Calculations on Ga₂SrLi₂ [I4/mmm] (+2% biaxial strain in the (001) plane) with PET-OMat-S (machine-learned potential) yield an energy relative to the unstrained cell of 3.067 meV/atom and a mean in-plane stress, positive in tension of 1.106 GPa.

Calculations on MoSnO₅ [Pmn2₁] with SCAN yield a hole mass (harmonic mean over directions) of 2.989 m_e.

Calculations on AuNa₃ [Fm3̄m] with LDA+SOC yield a density of states within about 0.2 eV of the Fermi level of 0.286 states/eV per atom and a mean Fermi velocity of 7.780 10⁵ m/s.

Calculations on CdMgSSe [P3m1] (+1.2% biaxial strain in the (10-10) plane) with r2SCAN+D3(BJ) yield a calculated smallest direct gap of 1.759 eV.

With r2SCAN+D3(BJ), we obtain for PbGeCS [P3m1] (-1% biaxial strain in the (0001) plane) (remark: doubtful) a density of states within about 0.2 eV of the Fermi level of 0.065 states/eV per atom.

With HSE06@PBE, we obtain for Ta₂LiRbO₆ [Fm3̄m] (at 5 GPa) a calculated band gap of 4.0 eV.

With LAK, we obtain for NbTaLuLaO₈ [P2] (+1% biaxial strain in the (010) plane) a mean electron mass of 2.86 m_e.

With AM05, we obtain for Bi₃N₅ [Imm2] (remark: doubtful: it includes the strain energy of another functional's geometry) an energy of formation of 1.3 eV/atom.